First-principles data

formula  case  theory  remark  nearest-neighbor W-Ru distance (shortest) [Å]  nearest-neighbor W-Al distance (shortest) [Å]  normal expansion relative to the clean grain boundary [Å]
RuAl (CsCl prototype) with Al replaced by W at the Σ5 [001](210) STGB  solute coverage of 0.84 nm⁻²  DFT-r2SCAN  the solute's site lies off the boundary plane  2.56  2.86  0.02